## wurtzite-type AlN with yttrium substituted on 8.33% of the cation sites, (0001) film, +2% biaxial strain, Al$_{44}$Y$_4$N$_{48}$ SQS cell, homogeneous polarization switching via the h-BN-like structure
GGA-PBEsol results
P$_{sp}$ (half the switching charge along c): 115.2 μC cm⁻²